Computed values

When a free-standing Hf0.5Zr0.5O2 slab (parent phase: polar orthorhombic Pca21, orientation: (011), cation layers: 8) (polar axis c, Hf and Zr in alternate planes, with 1 × (O replaced by NH) on each face per 37 Å² cell) is calculated with r2SCAN+rVV10 (remark: not checked against measurements; it may have no barrier to the lower form; only metastable), the average N–cation bond length for N coordinated by 4 cations in the film interior is 2.12 Å and the mean Bader atomic charge of N with cation coordination number 4 inside the film is -1.67 e.